Simulation summary

r2SCAN meta-GGA gives orthorhombic PtY₂GeH (Amm2) a volume per atom of 18.2 Å³ per atom.
r2SCAN meta-GGA gives cubic GaRu₂Ge (Fm3̄m) a volume per atom of 13.5 Å³ per atom.
r2SCAN meta-GGA gives TaNi2Cu (C2/m) a volume per atom of 12.6 Å³ per atom.
r2SCAN meta-GGA predicts that tetragonal Ir₄GdCsSi₄ (P4/mmm) has a volume per atom of 20.5 Å³ per atom.
r2SCAN meta-GGA predicts that orthorhombic Al₄CoSr (Pmma) has a volume per atom of 18.9 Å³ per atom.
r2SCAN meta-GGA predicts that orthorhombic AcCs₂F₅ (Pnma) has a volume per atom of 22.7 Å³ per atom.
r2SCAN meta-GGA predicts that rhombohedral Co₂GeSi₃ (R3̄m) has a volume per atom of 13.0 Å³ per atom.
r2SCAN meta-GGA gives orthorhombic Ir₃ReMo₂ (Pmma) a volume per atom of 14.6 Å³ per atom.